According to r2SCAN+rVV10, Bi13O20 (space group I23) has a shear modulus of 35 GPa and a Young's modulus of 88 GPa.
According to r2SCAN+rVV10, ZnHfB4C16N16 (space group P-3m1) has a theoretical bandgap of 0.00 eV.
According to r2SCAN, half-Heusler TiRhSb has a bulk modulus of 155 GPa.
At the r2SCAN level, the (116) surface of MnNi2 (space group I41/amd) (slab: large) shows a ΔE_N* (r2SCAN) of -0.51 eV.
According to B3LYP, Cd11Pd(CN2)12 (space group C2/m) has an enthalpy of formation of 0.13 eV atom⁻¹.
At the HSE06 level, Ba2HfO4 (space group I4/mmm) shows an average volume per atom of 16.7 A^3/atom.
According to r2SCAN, Cu2HgSiSe2S2 (space group C2) has a shear modulus of 28 GPa and a Young's modulus of 74 GPa.
According to HSE06 with spin-orbit coupling, ordered Bi2Te2.5S0.5 (space group Cm) has a SOC-induced band gap narrowing (HSE06) of 0.85 eV.
At the r2SCAN level, Sc3Ge4 (space group Cmcm) shows an average volume per atom of 19.0 A^3/atom.
At the r2SCAN level, Bi2MgMnO6 (space group R3) shows an average volume per atom of 11.9 A^3/atom.
According to r2SCAN+rVV10, Sr8Mn15AgSb16 (space group Cm) has a theoretical bandgap of 0.00 eV.
According to phonons at Γ and the response to a field (r2SCAN+rVV10), zirconium disulfide (ZrS2) (space group P-3m1) (temperature: 300, carriers: electrons, doping: 19) has a static dielectric constant used in AMSET of 30.1 and an effective phonon energy for polar optical scattering of 43 meV.
At the r2SCAN+rVV10 level, the (10-1) surface of phosphorus trioxide (P4O6) (space group P2_1/m) shows a surface energy γ of 0.12 J m-2.
At the r2SCAN+U, scaled to measurement level, potassium calcium chloride (KCaCl3) (space group Cmcm) shows a photoluminescence (PL) emission energy of divalent manganese from r2SCAN with a Hubbard U correction of 2.12 eV.
According to G0W0@r2SCAN, before the exciton, ilmenite-type zinc metatitanate (space group R-3) has a theoretical G0W0 band gap without excitonic effects of 5.06 eV.
At the r2SCAN level, K2NiF4-type La2NiO4(103) (spin polarisation off) shows a WF of 4.60 eV.
At the r2SCAN+U level, CaCu32Hg15O64 (space group I-4) shows a magnetic moment per atom of 0.00 μ_B/atom.
According to r2SCAN, Li3CrV2O6(100) (space group C2/m) (remark: with the H2O split) has an adsorption energy for H2O bound to a cationic metal or metalloid centre of -0.74 eV and a CO adsorption energy minus H2O adsorption energy on a metal/metalloid cation of -0.10 eV.
According to r2SCAN, the (112) surface of Cu2Au5In (space group I4/mmm) has a WF of 4.64 eV.
According to HSE06, Ti2VO4 (space group C2/m) has a theoretical min. direct gap of 2.19 eV, a mass per unit volume of 4.52 g cm⁻³ and an E_compound − E_competing phases of 11 meV atom⁻¹.
According to r2SCAN+rVV10, Sc4Mg3 (space group I4/mmm) has a bulk modulus of 51 GPa.
At the r2SCAN level, Ce2Ni2In (space group P4/mbm) shows a magnetic moment per atom of 0.00 μ_B/atom.
According to RPBE, the (11-22) surface of LuNi4B (space group P6/mmm) (no spin) has a WF of 4.02 eV.
According to r2SCAN, harmonic, Ba3Ag4As4 (space group Immm) (element: Ag) has a lowest zone-center optical phonon frequency from r2SCAN (imaginary modes shown as negative) of 26 cm⁻¹, a maximum Γ-point phonon frequency ω_max (r²SCAN, no non-analytic term correction) of 210 cm⁻¹, a minimum r2SCAN phonon frequency at cell-doubling zone-boundary points (negative if imaginary) of -11 cm⁻¹, a softest unstable phonon frequency calculated with the r2SCAN functional (negative, or 0 if there is none) of -11 cm⁻¹ and a maximum phonon frequency (r2SCAN) of 210 cm⁻¹.
According to r2SCAN+rVV10, the (130) surface of Zr3S (space group Cmcm) has a surface energy γ of 1.83 J m-2.
According to r2SCAN, Ca2InTaO6 (space group P2_1/c) has a shear modulus of 85 GPa and a Young's modulus of 217 GPa.
According to r2SCAN+rVV10, CaInO2Cl (space group C2/m) has an average volume per atom of 17.8 A^3/atom.
According to r2SCAN, chalcopyrite ZnSiP2 (space group I-42d) has a mass per unit volume of 3.41 g cm⁻³, an E_compound − E_competing phases of -156 meV atom⁻¹ and an energy of cohesion of 3.63 eV atom⁻¹. When ZnSiP2 (I-42d) is measured, the density is 3.391 g/cm³ (chalcopyrite, X-ray).
According to RPBE, PrPdSn(101) (space group Pnma) (remark: on (101), next to Pr and Sn) has an activation barrier Ea for N2(ads) dissociation calculated with the RPBE functional of 2.48 eV, a dissociative adsorption barrier of gas-phase N2 (RPBE) of 2.31 eV, a DFT-RPBE energy of side-by-side N2 dissociation products of 1.84 eV and a RPBE energy of the N2 dissociation transition state relative to the gas-phase molecule and clean surface of 2.306 eV.
At the r2SCAN level, an interstitial F atom in Sc5TiN6 (space group C2/m) shows a single-atom fluorine binding energy in the host of 0.55 eV, a V(host + one F atom) − V(host) of 13.2 Å3 and a F-induced change in net cell magnetic moment (one atom added) of 0.00 μ_B.
According to derived from HSE06, and from the study of a defect (r2SCAN, against HSE06's band edges), an interstitial H atom in Pb3TiO5 (space group P2_1) has a formation energy of H⁺ with the Fermi level at the H donor level of 1.40 eV.
According to r2SCANh, Ca8YIn15O32 (space group R-3m) has a theoretical bandgap of 3.51 eV.